First-principles data

## SrCaHf2O6 (space group P4/mmm)
DFT (PBE) results
lattice constant a: 5.827 Å
lattice constant c: 4.120 Å
density: 6.895 g/cm³
mean distance to the nearest neighbour: 2.230 Å
shortest distance from Hf to its first shell of neighbours: 2.060 Å
longest distance from Hf to its first shell of neighbours: 2.060 Å

## In₆AlAs₅Sb₂ (space group Cm)
DFT (PBEsol) results
energy of formation: -0.17 eV/atom

## PbZn₃Te₄ (space group P3m1)
DFT (PBEsol) results
mean electron mass: 0.52 m_e

## In₂AlP₃ (space group P3m1)
GW (G₀W₀@PBE) results
theoretical band gap: 1.90 eV

## Ag₄PdNiSn₂ (space group Pm), (001)-plane biaxial strain: +2%, cell clamped out of plane
DFT (PBEsol) results
mean distance to the nearest neighbour: 2.794 Å
shortest distance from Sn to its first shell of neighbours: 2.741 Å
longest distance from Sn to its first shell of neighbours: 3.155 Å

## wolframite-type MgWO₄, (100) in-plane biaxial strain of +1.6%
DFT (PBEsol) results
static permittivity: 14.5
expt.: unstrained MgWO4 (P2/c): static permittivity = 18 (298 K, component eps11, 5-500 kHz)

## Ru₈CuAl₇ (space group I4/mmm), (001) in-plane biaxial strain of +1.5%
r2SCAN meta-GGA results
lattice constant a: 8.552 Å
lattice constant c: 5.863 Å
density: 8.218 g/cm³
mean distance to the nearest neighbour: 2.581 Å
shortest distance from Al to its first shell of neighbours: 2.590 Å
longest distance from Al to its first shell of neighbours: 2.612 Å

## Mg₄ZrN₄ (space group P4̄3m), (001) in-plane biaxial strain of +1%
DFT (PBE) results
static permittivity: 12.6

## Ni3Au3Sn2 (space group Amm2)
MACE-MPA-0 (machine-learned potential) results
volume: 16.5 Å³/atom

## NaLi₂CuTiSe₄ (space group P4̄2m)
PET-MAD-S 1.6 (machine-learned potential) results
volume: 24.7 Å³/atom

## SnWO₅ (space group Pmn2₁), -1.5% axial strain in the [100] direction
DFT (PBE) results
mean electron mass: 0.80 m_e

## BaAg₂SnTe₄ (space group Cmm2), under an applied pressure of 4 GPa
HSEsol results
remark: doubtful: the step to a band edge, which was taken from another method's bands, may not hold here
theoretical smallest direct gap: 0.576 eV

## SiGe7 (space group P3m1)
HSE06 hybrid DFT results
theoretical band gap: 0.39 eV

## MoGeSi (space group Cmcm), (010) in-plane biaxial strain of +2%
DFT (PBE) results
volume: 14.9 Å³/atom

## Sn2Pb3Si3 (space group R3m), +1% biaxial strain in the (0001) plane
DFT (PBE) results
lattice constant a: 4.528 Å
lattice constant c: 44.46 Å
density: 5.952 g/cm³
mean distance to the nearest neighbour: 2.727 Å
shortest distance from Pb to its first shell of neighbours: 2.713 Å
longest distance from Pb to its first shell of neighbours: 2.968 Å

## PtNi3Si4 (space group Pm)
RPBE results
density of states within about 0.2 eV of the Fermi level: 0.269 states/eV per atom

## HCrO₂ (space group Pm), +2.4% axial strain in the [001] direction
SevenNet-l3i5 (machine-learned potential) results
remark: doubtful
energy relative to the unstrained cell: 2.058 meV/atom
uniaxial stress, positive in tension: 3.133 GPa

## cuprite (Cu₂O), shear strain of +6.75% between the [001] and [110] directions
rigid-ion Morse (force field) results
lowest optical phonon at the zone centre (negative if imaginary): -40.86 cm⁻¹

## ZB InAs, (110) in-plane biaxial strain of +0.75%
r2SCAN meta-GGA results
energy relative to the unstrained cell: 1.096 meV/atom
mean in-plane stress, positive in tension: 0.779 GPa

## Na₂Bi₂O₃Se (space group Imm2)
DFT (PBE) results
mean electron mass: 0.61 m_e

## Ga₅SbAs₆ (space group P3m1), same cell size and shape as Ga₅AlAs₆
DFT (PBEsol) results
mean distance to the nearest neighbour: 2.430 Å
mean distance from the Sb site to its 4 nearest neighbours: 2.717 Å

## In2Al2AsSb3 (space group Pmm2), +0.8% biaxial strain in the (100) plane
DFT (PBEsol) results
longest distance from In to its first shell of neighbours: 2.804 Å
strain normal to the (100) plane: -0.537 %

## TaPtS4 (space group P2/m), at 1 GPa
rSCAN results
density of states within about 0.2 eV of the Fermi level: 0.556 states/eV per atom

## ordered Sc₀.₅In₀.₅N (space group R3̄m), (0001)-plane biaxial strain: +2.4%, cell clamped out of plane
DFT (PBE) results
theoretical band gap: 1.66 eV

## CsCu₄As₃ (space group P4/mmm)
DFT (PBE) results
density of states within about 0.2 eV of the Fermi level: 0.512 states/eV per atom

## LiZnPSe₄ (space group I4̄)
DFT (PBEsol) results
mean electron mass: 0.99 m_e

## Na₆S₅O (space group P31m), (0001) in-plane biaxial strain of +3.6%
DFT (PBEsol) results
energy relative to the unstrained cell: 9.873 meV/atom
mean in-plane stress, positive in tension: 1.903 GPa

## Au₂In₃Ag (space group R3m)
DFT (PBEsol) results
volume: 22.3 Å³/atom

## FeNiTi2O6 (space group R3)
DFT (PBE) results
lattice constant a: 5.091 Å
lattice constant c: 13.90 Å
density: 4.890 g/cm³
mean distance to the nearest neighbour: 1.929 Å
shortest distance from Ni to its first shell of neighbours: 2.064 Å
longest distance from Ni to its first shell of neighbours: 2.125 Å

## Dy₃Fe₂₀As₆ (space group Fm3̄m)
DFT (PBE) results
energy of formation: -0.04 eV/atom

## Pt₄Au₃ (space group R3m)
PET-OMat-S (machine-learned potential) results
shear modulus (Hill average): 31.23 GPa
Young's modulus (Hill average): 88.80 GPa
elastic constant C11: 256.4 GPa
elastic constant C12: 165.9 GPa
elastic constant C13: 151.8 GPa
elastic constant C33: 248.9 GPa

## LuSi₂NbO₈ (space group I4̄m2), (001) in-plane biaxial strain of -3%
HSE06@PBE results
theoretical smallest direct gap: 5.417 eV